Calculated properties

Formula, Space group, Theory, Energy of formation [eV/atom]
triclinic Ni₆CuO₁₂, P1̄, r2SCAN meta-GGA, -0.9